First-principles data

compound, space group, method, G_Hill [GPa], E_VRH [GPa], c11 [GPa], c12 [GPa], c13 [GPa], c33 [GPa]
Cu1 Ir2, "P-3m1, #164", PET-OMat-S (machine-learned potential), 135.4, 346.3, 506.0, 176.3, 142.3, 426.0